According to r2SCAN, Ta<sub>2</sub>Y<sub>4</sub>LaO<sub>12</sub> (Cm) (remark: doubtful: a missing or small moment may come from starting with too little spin, or none) has a density of states within about 0.4 eV of the Fermi level of 0.080 states/eV per atom.